Compound	Space group	Case	Functional	Remark	Result
Zr6GeSb2	#189	(10-10) surface, 6.5 Å film	DFT-HSE06	doubtful: it includes the strain energy of another functional's geometry	surface energy σ 1.64 J/m²
Sc2Se	#62	-	DFT-HSE06	doubtful: it includes the strain energy of another functional's geometry	ΔH_f -1.13 eV/atom